First-principles data

crystal, space group, case, method, lowest optical phonon at the zone centre (negative if imaginary) [cm⁻¹]
InGaS2, -, "sheet, +1% biaxial strain in its plane", MACE-MPA-0 (machine-learned potential), 58.32
AlGaAsSb, No. 160, shear strain of +3% between the [1-100] and [11-20] directions, DFT-PBEsol, 51.37